First-principles data

| crystal | system | functional | remark | result |
|---|---|---|---|---|
| InGaZnO4 in the amorphous state | Zn atom (bonded to 4 O at 1.96 to 2.06 Å), pristine structure from quench run 6 | r2SCAN meta-GGA | such values missed their lab check; a learned potential made the glass | ⁶⁷Zn quadrupolar coupling constant C_Q -14.6 MHz; electric field gradient asymmetry parameter 0.42 |
| amorphous InGaZnO_x (In/Ga/Zn molar ratio 1/1/2) | Zn atom (bonded to 5 O at 1.93 to 2.24 Å), pristine structure from quench run 4 | r2SCAN meta-GGA | such values missed their lab check; a learned potential made the glass | ⁶⁷Zn quadrupolar coupling constant C_Q 34.5 MHz; electric field gradient asymmetry parameter 0.51 |
| amorphous InGaZnO_x (In/Ga/Zn molar ratio 2/1/2) | Zn atom (bonded to 4 O; 3.13 Å from the defect) at an O vacancy (charge +2; the missing O was bonded to 3 In; nearest metals In at 2.2 Å, In at 2.9 Å, In at 3.0 Å, Zn at 3.1 Å and Ga at 3.6 Å) | r2SCAN meta-GGA | such values missed their lab check; a learned potential made the glass | ⁶⁷Zn quadrupolar coupling constant C_Q -39.7 MHz; electric field gradient asymmetry parameter 0.54 |
| amorphous oxide of Ga and Zn in the atomic ratio 1:5 | Zn atom (bonded to 4 O; 3.33 Å from the defect) at an O vacancy (charge 0; the missing O was bonded to 1 Ga and 3 Zn; nearest metals Zn at 1.3 Å, Zn at 1.6 Å, Zn at 1.8 Å, Ga at 2.3 Å and Zn at 3.3 Å) | r2SCAN meta-GGA | such values missed their lab check; a learned potential made the glass | ⁶⁷Zn quadrupolar coupling constant C_Q 27.0 MHz; electric field gradient asymmetry parameter 0.78 |
| amorphous InGaZnO_x (In/Ga/Zn molar ratio 1/3/6) | Zn atom (bonded to 4 O; 3.86 Å from the defect) at an O vacancy holding two H (charge 0; as two H on metals; the missing O was bonded to 1 Ga and 3 Zn; nearest metals Zn at 2.0 Å, Zn at 2.1 Å, Ga at 2.6 Å, Zn at 2.8 Å and Zn at 3.3 Å) | HSE06 on r2SCAN geometries | such values missed their lab check; a learned potential made the glass; the sign means little, as η is near 1 | ⁶⁷Zn quadrupolar coupling constant C_Q -30.0 MHz |